Computed values

A Zr atom (bonded to 5 O at 1.98 to 2.14 Å; 2.2 Å from the defect's centre; 1.0 Å into the amorphous ZrO2 from the interface) at an O vacancy (charge +2; 0.1 Å into the amorphous Al2O3 from the interface) in a stack of bilayer of a-ZrO2 on top of a-Al2O3 was studied in r2SCAN ΔSCF on HSE06 geometries (remark: atoms' shifts narrowly missed their lab check; one small model of the interface; includes a wider rearrangement of the stack; atoms move off their sites; the defect has rebonded away from its first site), where its ΔEB(Zr 3d) relative to the same atom in the defect-free system equals 0.51 eV.
A Zr atom (bonded to 6 O at 1.97 to 2.48 Å; 2.2 Å from the defect's centre; 1.5 Å into the orthorhombic Hf0.5Zr0.5O2 from the interface) at an O vacancy with added 2 H (charge +4; 0.7 Å into the amorphous SiO2 from the interface) in a stack of layer of (100)-oriented o-Hf0.5Zr0.5O2 with an amorphous SiO2 underlayer was studied in PBEsol ΔSCF on HSE06 geometries (remark: atoms' shifts narrowly missed their lab check; one small model of the interface; the alloy is an ordered stand-in; the passivant doesn't stay bonded at the defect; a final state kept from drawing electrons into an empty level), where its ΔEB(Zr 3d) relative to the same atom in the defect-free system equals 1.70 eV, its initial-state component of the Zr 3d CLS vs. the same atom in the defect-free cell equals 1.81 eV and its final-state (screening) contribution to the Zr 3d binding energy shift relative to the same atom in the defect-free structure equals -0.11 eV.
Zr-site La complexed with F in an interstitial position in m-ZrO2 (charge -2, atom: Zr with 7 O at 2.01 to 2.32 Å and 1 F at 2.25 Å, 2.3 Å from the defect) was studied in HSE06 ΔSCF on r2SCAN geometries (remark: such values missed their lab check, which had only other elements), where its Zr 3d core-level shift relative to the perfect crystal equals -0.36 eV.
P on Si's site next to a vacancy of O in ZrSiO4 [I41/amd] (charge +1, atom: Zr with 7 O at 2.06 to 2.27 Å, 2.2 Å from the defect) was studied in r2SCAN ΔSCF (remark: such values missed their lab check, which had only other elements), where its Zr 3d core-level shift relative to the perfect crystal equals 0.36 eV, its Zr 3d initial-state CLS vs. defect-free bulk equals 0.53 eV and its ΔEB(Zr 3d) due to final-state effects (vs. the pristine host) equals -0.17 eV.